Calculated properties

* three-step thermal ALD of Ru on Ru(10-11) (Ru(EtCp)2 → O3 → H2), doses: 10 Pa for 2 s then 100 Pa for 10 s then 100 Pa for 10 s, with 5 s purges: a mean-field microkinetic model on r2SCAN+rVV10//rev-vdW-DF2 (worse than guessing on published processes) (remark: this model missed its lab check; the model has no sink for the precursor's carbon, so any that stays limits growth; saturation is unsure, as dense layers rebuild the surface; no growth of Ru; that may be false, as this functional puts deposition too far uphill) net GPC (Ru, 100 °C) 0.00 atoms/nm²